According to r2SCAN, SbAs (antimony arsenide) in Pm-3m, cubic (remark: doubtful) has a density of states within about 0.2 eV of the Fermi level of 0.653 states/eV per atom and a mean Fermi velocity of 11.38 10⁵ m/s.
According to r2SCAN, D023 zirconium trialuminide ((001) plane strained biaxially by +3%) has a density of states within about 0.2 eV of the Fermi level of 0.282 states/eV per atom, an energy relative to the unstrained cell of 24.23 meV/atom and a mean in-plane stress, positive in tension of 7.019 GPa.
According to PBE, TiPtSiGe in Pmn21, orthorhombic (+1% uniaxial deformation along [100]) (remark: doubtful: the average over energy may be far from the value at the Fermi level itself, and can even change the other way) has a density of states within about 0.2 eV of the Fermi level of 0.412 states/eV per atom.
At the PBEsol level, RuCo2Cu in Cm (-3% biaxial strain in the (100) plane) shows a density of states within about 0.2 eV of the Fermi level of 1.202 states/eV per atom, a mean Fermi velocity of 2.488 10⁵ m/s, a spin polarisation near the Fermi level of -23.07 % and a largest spin moment on one atom of 1.552 μB.
At the RPBE level, RuPd2Ni3Si3 in Amm2, orthorhombic shows a density of states within about 0.2 eV of the Fermi level of 0.466 states/eV per atom.
At the PBE level, CrMn2ScN in P4/mmm shows a density of states within about 0.2 eV of the Fermi level of 0.774 states/eV per atom, a spin polarisation near the Fermi level of -22.43 % and a largest spin moment on one atom of 1.532 μB.
According to vdW-DF, Ru7Ni in P4/mmm, tetragonal has a density of states within about 0.2 eV of the Fermi level of 1.927 states/eV per atom.
According to RPBE, NiFe2 in P-3m1, trigonal (fixed NiAl2 cell) has a density of states within about 0.2 eV of the Fermi level of 1.091 states/eV per atom, a mean Fermi velocity of 2.600 10⁵ m/s, a spin polarisation near the Fermi level of -71.51 % and a largest spin moment on one atom of 2.896 μB.
At the r2SCAN level, LaAg2 in P6/mmm, hexagonal (fixed LaCu2 cell) shows a density of states within about 0.2 eV of the Fermi level of 0.568 states/eV per atom and a mean Fermi velocity of 5.935 10⁵ m/s.
According to optB88-vdW, monoclinic tungsten diphosphide (+1% uniaxial deformation along [001]) has a density of states within about 0.2 eV of the Fermi level of 0.259 states/eV per atom.
At the r2SCAN level, HfTiNb2N4 in P2/m (+1.5% biaxial strain in the (001) plane) shows a density of states within about 0.2 eV of the Fermi level of 0.398 states/eV per atom, an energy relative to the unstrained cell of 6.778 meV/atom and a mean in-plane stress, positive in tension of 6.853 GPa.
According to r2SCAN+D3(BJ), In3GaN3As in Pm, monoclinic (-3.6% uniaxial deformation along [100]) has a density of states within about 0.2 eV of the Fermi level of 0.089 states/eV per atom.
According to PBE, Co6TaGeSi in P-6, hexagonal (ferromagnetic order) has a density of states within about 0.2 eV of the Fermi level of 1.089 states/eV per atom, a spin polarisation near the Fermi level of -29.48 % and a largest spin moment on one atom of 0.615 μB.
According to r2SCAN, TaMo3N4 in P2/m, monoclinic (+0.75% uniaxial deformation along [001]) has a density of states within about 0.2 eV of the Fermi level of 0.472 states/eV per atom, an energy relative to the unstrained cell of 1.223 meV/atom and a uniaxial stress, positive in tension of 5.149 GPa.
According to PBE, Ni2GeSi in Pmc21 (+1% uniaxial strain along [001]) has a density of states within about 0.2 eV of the Fermi level of 0.306 states/eV per atom and a uniaxial stress, positive in tension of 1.728 GPa.
According to PBE, L12 ScPt3 has a density of states within about 0.2 eV of the Fermi level of 0.710 states/eV per atom, a mean Fermi velocity of 3.816 10⁵ m/s, a shear modulus (Hill average) of 94.15 GPa, a Young's modulus (Hill average) of 244.2 GPa, an elastic constant C11 of 292.7 GPa and an elastic constant C12 of 154.2 GPa.
At the r2SCAN level, BaAg5 in P6/mmm, hexagonal (remark: doubtful) shows a density of states within about 0.2 eV of the Fermi level of 0.504 states/eV per atom.
According to LDA, Sb3InO4Se2 in Amm2, orthorhombic has a density of states within about 0.2 eV of the Fermi level of 0.090 states/eV per atom.
According to revPBE, TiNbO4 in Cmmm has a density of states within about 0.2 eV of the Fermi level of 0.568 states/eV per atom.
At the r2SCAN level, CdCoO2 in P-4m2, tetragonal (remark: not the ground state) shows a density of states within about 0.2 eV of the Fermi level of 0.166 states/eV per atom, a mean Fermi velocity of 2.235 10⁵ m/s, a spin polarisation near the Fermi level of -81.17 % and a largest spin moment on one atom of 2.649 μB.
According to PBEsol, PdNi3Ge4 in Pm, monoclinic (-2% uniaxial deformation along [100]) has a density of states within about 0.2 eV of the Fermi level of 0.325 states/eV per atom, an energy relative to the unstrained cell of 2.855 meV/atom and a uniaxial stress, positive in tension of -2.981 GPa.
At the PBEsol level, Bi2RuFeO6 in R3, rhombohedral shows a density of states within about 0.2 eV of the Fermi level of 0.674 states/eV per atom, a spin polarisation near the Fermi level of 21.79 % and a largest spin moment on one atom of 3.598 μB.
At the LDA level, HfWCSi in R3m, rhombohedral shows a density of states within about 0.2 eV of the Fermi level of 0.417 states/eV per atom and a mean Fermi velocity of 3.855 10⁵ m/s.
At the LDA level, TiWN2 in R-3m, rhombohedral (P = 6 GPa) shows a density of states within about 0.2 eV of the Fermi level of 0.511 states/eV per atom and a mean Fermi velocity of 6.159 10⁵ m/s.